At the SCAN level, CdHgSn2Se2 [Pmma] (2 + 2 superlattice) shows a power reflection coefficient at 589 nm of 53.68 %, an extinction coefficient at 589 nm of 3.086, a refractive index at 193 nm of 0.764 and an extinction coefficient at 193 nm of 1.577.
At the GGA-PBEsol level, niobium monoarsenide [I41md] shows a Hill shear modulus of 96.81 GPa, a Young's modulus (Voigt–Reuss–Hill average) of 245.6 GPa, an elastic constant C11 of 292.3 GPa, an elastic constant C12 of 153.1 GPa, an elastic constant C13 of 120.7 GPa and an elastic constant C33 of 237.0 GPa.